| formula | symmetry | system | theory | result |
|---|---|---|---|---|
| FePdAl2 | P4/mmm | on the lattice of FeNiAl2 | SevenNet-0 (machine-learned potential) | lowest zone-center optical phonon frequency (negative if imaginary) 162.6 cm⁻¹ |
| C₆H₄Br₂S | P2₁/c | - | r²SCAN+D3(BJ) | directionally averaged hole effective mass (harmonic mean) 2.412 m0 |
| Y₄AuAl₃ | Pmm2 | - | PET-OMat-S (machine-learned potential) | arithmetic mean of the Voigt and Reuss shear moduli 32.76 GPa; aggregate Young's modulus Y (VRH) 83.80 GPa; Hill-averaged Poisson ratio 0.279; longitudinal sound velocity v_l (polycrystalline) 4.468 km/s; polycrystalline transverse sound velocity 2.474 km/s; Θ_D (elastic) 282.3 K |
| BeZn₃S₃Se | P3m1 | - | PBEsol | static dielectric constant ε_0 9 |